DFT results

| compound | space group | case | functional | remark | CBM effective mass [m₀] | experimental value |
|---|---|---|---|---|---|---|
| α-quartz SiO2 | P3121 | +1.2% biaxial strain in the (0001) plane | PW91 | - | 0.68 | SiO2 (amorphous): electron mass = 0.5 m_e (film, tunnelling effective mass, thermally grown thin oxide, Fowler-Nordheim tunnelling) |
| KBiHf<sub>2</sub>O<sub>6</sub> | Fm-3m, no. 225 | - | GGA-PBE | doubtful | 0.26 | - |
| CdHgBr4 | P-4m2 | - | PBE+D3 | - | 0.31 | - |
| AlBN<sub>2</sub> | R3m, no. 160 | +1% uniaxial strain along [0001], other dimensions held | SCAN | - | 0.42 | - |